MgO (Fm-3m), Sc on Mg's site next to Ti on Mg's site, charge 0, spin 3/2, about C2v symmetry, nucleus: Sc with 6 O at 2.12 to 2.22 Å, part of the defect, 2.71 Å from the atom with the most spin
functional: HSE06
remark: transition-metal guests' couplings missed their lab check; the orbital term is left out, and may be large
isotropic ⁴⁵Sc hyperfine coupling constant A_iso: -5.69 MHz
b(⁴⁵Sc) (where A_∥ = a + 2b): 6.08 MHz

aluminum nitride (AlN), pair made of an yttrium dopant on an aluminum site and a scandium dopant on an aluminum site, charge -1, spin 1/2, about C1 symmetry, nucleus: Sc with 4 N at 2.04 to 2.11 Å, part of the defect and with the most spin
functional: DD-PBE0 on HSE06 geometries
remark: transition-metal guests' couplings missed their lab check; the orbital term is left out, and may be large
isotropic ⁴⁵Sc hyperfine coupling constant A_iso: 58.5 MHz
b(⁴⁵Sc) (where A_∥ = a + 2b): 33.8 MHz